DFT results

| formula | space group | case | functional | remark | result |
|---|---|---|---|---|---|
| MgRh₂Ta | P4/mmm, No. 123 | - | hybrid DFT (HSE06) | - | density of electronic states g(E) within roughly 0.4 eV on either side of the Fermi level 0.503 states/eV per atom |
| N₃Nb₂Ta | P2₁/m, No. 11 | point defect H_N (next to 2 Nb and 4 Ta), 1 in every 12 substituted | DFT (r2SCAN) | - | density of electronic states g(E) within roughly 0.4 eV on either side of the Fermi level 0.311 states/eV per atom |
| C₆Mo₂Ti₃W | C2/m, No. 12 | neutral point defect V_Ti (site 2 of 2), 36-site supercell, all Δμ = 0 relative to the elemental phases | hybrid DFT (HSE06) | doubtful: it includes the strain energy of another functional's geometry | E_form 5.78 eV |
| AuIn2Sn2Sb | R-3m | - | DFT (r2SCAN) | - | lattice parameter a 5.425 Å; c-axis lattice parameter 18.18 Å; ρ 8.448 g/cm3; mean nearest-neighbor separation 2.889 Å; minimum interatomic distance 2.711 Å |
| In3GaP2As2 | R3m | Sb substituting for As (site 3 of 4), 1 in 12 | DFT-PBEsol | doubtful: it relaxed to a cell whose proportions differ from the given one's by over 8% | ΔE_sub 0.62 eV |
| AlTi | P3m1, No. 156 | neutral point defect Al_Ti (site 5 of 5), 40-atom supercell | DFT-PBEsol | - | density of electronic states g(E) within roughly 0.4 eV on either side of the Fermi level 0.868 states/eV per atom |
| CoFe₄Ni₁₅ | P4/mmm, No. 123 | - | r2SCAN+rVV10 | - | density of electronic states g(E) within roughly 0.4 eV on either side of the Fermi level 0.711 states/eV per atom; spin polarization around the Fermi energy -62.52 %; maximum local spin moment 3.185 μ_B |
| AgAlZr | P6₃/mmc, No. 194 | - | rev-vdW-DF2 | doubtful: it includes the strain energy of another functional's geometry | heat of formation -0.28 eV/atom |
| L12 Al₃U | - | (111) slab, 12.2 Å thick film | DFT-PBEsol | not the ground state; doubtful | surface formation energy 1.65 J/m² |
| SnSiGe2C4 | I212121 | - | hybrid DFT (HSE06) | - | V/N 12.3 Å³/atom |
| Al4As3Sb | I212121 | neutral Sb vacancy, 32-atom cell | DFT (r2SCAN) | - | average nearest-neighbor outward relaxation at the defect site -0.318 Å; max. displacement of host atoms 0.445 Å |
| GaO₄Ta | I4₁md, No. 109 | - | DFT (r2SCAN) | - | directionally averaged hole effective mass (harmonic mean) 1.908 m0 |
| BrF₂GeTl | P2₁/m, No. 11 | 2D form, thickness of 3 layers | r2SCAN+rVV10 | - | ionization potential (IP) 6.09 eV |
| Os₄S₃Sb₄Te | P1, No. 1 | - | MS-PBEl | doubtful | me* 0.75 m0 |
| MoS₄Te₂W₂ | Cm, No. 8 | 2D form, thickness of 2 layers | DFT (LDA) | doubtful | EA 3.56 eV |
| N₄RuTiZr₂ | P2₁/m, No. 11 | - | hybrid DFT (HSE06) | - | calculated band gap 0.00 eV |
| GaInPd₂ | P6₃/mmc, No. 194 | (112̄0) slab, 8.3 Å thick film | rev-vdW-DF2 | - | work function φ 4.59 eV |
| HgMnTe₂ | R3̄m, No. 166 | (112̄0) slab, 7.6 Å thick film | PBEsol+DMFT | - | largest long-lived d-shell local moment in the paramagnetic state 3.683 μ_B; largest instantaneous d-electron local moment 3.816 μ_B |
| AuI₄K | P2₁/c, No. 14 | (001) slab, 6.8 Å thick film | hybrid DFT (HSE06) | - | calculated band gap 1.51 eV |
| PtTeY₂ | R3̄m, No. 166 | (112̄0) slab, 6.1 Å thick film | hybrid DFT (HSE06) | - | calculated band gap 0.18 eV |
| Ag₅Mg₄Sn | P4/mmm, No. 123 | (110) slab, 7.2 Å thick film | hybrid DFT (HSE06) | - | density of electronic states g(E) within roughly 0.2 eV on either side of the Fermi level 0.353 states/eV per atom |
| Ag₄Pd₃ | Immm, No. 71 | (100) slab, 4.2 Å thick film | WC | - | surface formation energy 1.65 J/m² |
| Hg₃S₂Se | Cc, No. 9 | - | DFT (r2SCAN) | - | V/N 27.2 Å³/atom |
| Fe₂MnNi | I4/mmm, No. 139 | - | PBEsol+DMFT | - | largest long-lived d-shell local moment in the paramagnetic state 1.593 μ_B; largest instantaneous d-electron local moment 2.555 μ_B |